Calculated properties

The (100) surface of PbVO3Cl (space group Pnma) (ending in Pb over O) was studied in r2SCAN+rVV10, where its surface energy equals 0.33 J/m².

Within r2SCAN+rVV10, hexagonal HISeSr (space group P6_3mc, No. 186) is found to have a volume of 31.3 Å³ per atom.

Within r2SCAN with HSE06 band edges, O-site C in two-layer pseudowollastonite (CaO3Si) (space group C2/c, No. 15) (Wyckoff position 8f (0.11, 0.31, 0.75)) (remark: further charges may be stable) is found to have an emission width at 300 K (electron capture at charge +1) of 0.85 eV.

Within r²SCAN, a (001) slab of monoclinic Co2La5 (space group C2/c, No. 15) (La termination above La and La) is found to have a work function of 2.64 eV.

Within r2SCAN with HSE06 band edges, a Sc-on-Ag antisite in trigonal AgS2Sc (space group P-3m1, No. 164) (remark: further charges may be stable) is found to have a transition level above valence band (+2/+1) of 1.56 eV and a transition level below conduction band (+2/+1) of 0.38 eV.

O-site C in cubic O8SnTe3 (space group Ia-3, No. 206) (Wyckoff site 16c, atomic coordinates 0.17, 0.17, 0.17) was studied in r2SCAN with HSE06 band edges (remark: further charges may be stable), where its zero phonon line (hole capture at charge -2) equals 2.66 eV, its relaxation energy (hole capture at charge -2) equals 1.14 eV, its mean phonon energy (hole capture at charge -2) equals 47 meV, its lower bound on the Huang Rhys factor (hole capture at charge -2) equals 24.4, its classical barrier to nonradiative capture (hole capture at charge -2) equals 0.51 eV and its emission peak if radiative (hole capture at charge -2) equals 1.53 eV.

A (0001) slab of trigonal AgS6Ti3 (space group P-31c, No. 163) (a half layer of Ag termination above 3 S) was studied in r²SCAN, where its outer atoms move out from slab middle (Ag) equals -0.27 Å.

Within r2SCAN+rVV10, SnSe (space group Pnma) is found to have an exfoliation energy of 32.3 meV/Å², an exfoliation energy of 152 meV/atom and a layer ionisation energy of 4.66 eV.

A (10-1) slab of monoclinic Cl6HoNa3 (space group P2_1/c, No. 14) (Cl termination above Cl and Cl) was studied in r2SCAN+rVV10, where its surface energy equals 0.46 J/m².

Within r²SCAN, a (01-12) slab of rhombohedral Fe3Hf2V (space group R-3m, No. 166) (Hf termination above 2 Fe and, on the other side, VFe termination above Hf) is found to have a mean surface energy of 2.66 J/m² and a mean tensile surface stress averaged over directions of 1.5 N/m.

Within r2SCAN with HSE06 band edges, Li-site Mg in trigonal I6Li2O18Pt (space group P3, No. 143) (1a position with (x, y, z) = (0, 0, 0)) is found to have a transition level above valence band (+1/0) of 2.31 eV and a transition level below conduction band (+1/0) of 1.23 eV.

Within r²SCAN, La5Ir2O12 (space group C2/m) is found to have a formation energy of -2.81 eV per atom.

A (111) slab of cubic F2Pd (space group Pa-3, No. 205) (3 F termination above F) was studied in r²SCAN, where its surface energy equals 0.74 J/m².

A (011) slab of beta-CoO4S (O termination above a half layer of Co and O) was studied in r2SCAN+U, where its filled surface states above valence top equals 0.23 eV, its empty surface states below conduction bottom equals 0.14 eV and its tensile surface stress averaged over directions equals -0.5 N/m.

A (10-12) slab of trigonal CaF6MgMn (space group P-31c, No. 163) (F termination above F and F) was studied in r2SCAN+U, where its surface energy equals 0.55 J/m².

Migration of the Cl interstitial in cubic CaF2 (space group Fm-3m, No. 225) (fluorite-type, singly positive) was studied in HSE, where its migration barrier (in all three dimensions) equals 1.05 eV.

Within r²SCAN, a neutral vacancy on the O sublattice in monoclinic Ba2LaNbO6 (space group C2/m, No. 12) (Wyckoff position 4i (0.27, 0, 0.2), O-rich limit) is found to have a unrelaxed formation energy of 6.77 eV and a change of net moment of 0.0 μB.

N on O's site in YAlTeO6 (space group P-31c) was studied in HSE, where its transition level above valence band (+3/+2) equals 0.84 eV, its transition level below conduction band (+3/+2) equals 4.79 eV, its transition level above valence band (0/-1) equals 3.00 eV and its transition level below conduction band (0/-1) equals 2.64 eV.

A vacancy on the F sublattice in monoclinic F5RhZn (space group C2/c, No. 15) (site multiplicity 4, Wyckoff letter e, coordinates 0 0.12 0.25) was studied in r2SCAN with HSE06 band edges, where its zero phonon line (hole capture at charge -1) equals 2.05 eV, its relaxation energy (hole capture at charge -1) equals 0.59 eV, its mean phonon energy (hole capture at charge -1) equals 47 meV, its lower bound on the Huang Rhys factor (hole capture at charge -1) equals 12.6, its classical barrier to nonradiative capture (hole capture at charge -1) equals 0.90 eV and its emission peak if radiative (hole capture at charge -1) equals 1.46 eV.

Within r2SCAN+rVV10, a random alloy of HgxMn1−xSe (x = 0.25) (space group F-43m, No. 216) is found to have a mean nearest neighbour distances (Hg–Se) of 2.66 Å and a mean nearest neighbour distances (Mn–Se) of 2.52 Å.

Within r2SCAN+rVV10 with HSE06 band edges, Te-site N in tetragonal AlCu2InTe4 (space group I-4, No. 82) (growth conditions giving the lowest defect formation energy) is found to have a formation energy with Fermi level at valence band top (charge 0) of 3.83 eV and a formation energy with Fermi level at valence band top (charge -1) of 3.88 eV.

Within r2SCAN with HSE06 band edges, K vacancy in K2AgSb3O9 (space group Pn-3) (in the growth that favours it most) (remark: further charges may be stable) is found to have a formation energy with Fermi level in mid gap of 0.55 eV.

The vacancy-H pair (V_Ge–H_i) in rutile GeO2 (space group P4_2/mnm, No. 136) was studied in r²SCAN (remark: the host may rearrange around v_Ge–H_i(0); v_Ge–H_i can rearrange into a lower defect; the host may rearrange around v_Ge(-1); v_Ge can rearrange into a lower defect), where its binding energy (positive if they attract) (v_Ge(-1) + H_i(+1) → v_Ge–H_i(0)) equals 2.34 eV.

Within r²SCAN, the (100) surface of ZrRhGe (space group Pnma) (ending in Zr over Rh) is found to have a tensile surface stress averaged over directions of -1.4 N/m.

Within r2SCAN with HSE06 band edges, N on Se's site in Cu2CdSnSe2S2 (space group C2) (in the growth that favours it most) is found to have a formation energy with Fermi level at valence band top (charge 0) of 3.45 eV and a formation energy with Fermi level at valence band top (charge -1) of 3.51 eV.

O-site F in tetragonal CaO4Se (space group I4_1/a, No. 88) was studied in r2SCAN with HSE06 band edges, where its transition level above valence band (0/-1) equals 3.16 eV and its transition level below conduction band (0/-1) equals 2.62 eV.

A (101) slab of tetragonal CaF8SrZn2 (space group I-4, No. 82) (CaF termination above F, from the bulk band edges) was studied in HSE, where its ionization energy equals 8.62 eV.

A (011) slab of pentahydroborite (CaB2O(OH)6·2H2O) (H termination above H, from the bulk band edges) was studied in HSE, where its ionization energy equals 7.33 eV.

monoclinic ordered MgI1.5Cl0.5 (space group C2/m, No. 12) was studied in r2SCAN+rVV10, where its layer ionisation energy equals 6.64 eV, its layer electron affinity equals 2.21 eV, its layer thickness between outermost nuclei equals 4.01 Å, its layer spacing in the crystal equals 7.03 Å and its shortest contact between layers equals 4.14 Å.

A (001) slab of monoclinic ordered Sc2Te2.5Se0.5 (space group C2/m, No. 12) (a half layer of Te termination above Te and Sc) was studied in r2SCAN+rVV10, where its work function equals 5.44 eV.

A vacancy on the S sublattice in monoclinic Dy4S4Te3 (space group C2/m, No. 12) (4g site at (0, 0.28, 0)) was studied in HSE (remark: further charges may be stable; 4f levels left out), where its transition level above valence band (+2/0) equals 1.50 eV, its transition level below conduction band (+2/0) equals 0.57 eV, its transition level above valence band (0/-2) equals 1.93 eV and its transition level below conduction band (0/-2) equals 0.14 eV.

A neutral vacancy on the Se sublattice in tetragonal Ca2CuFeO3Se (space group P4/nmm, No. 129) (Se-rich conditions) was studied in r²SCAN (remark: Another defect let the crystal relax to a form that is 2 meV per atom lower, so the crystal is unstable at 0 K, and these numbers are for the undistorted form), where its unrelaxed formation energy equals 3.34 eV and its change of net moment equals 0.0 μB.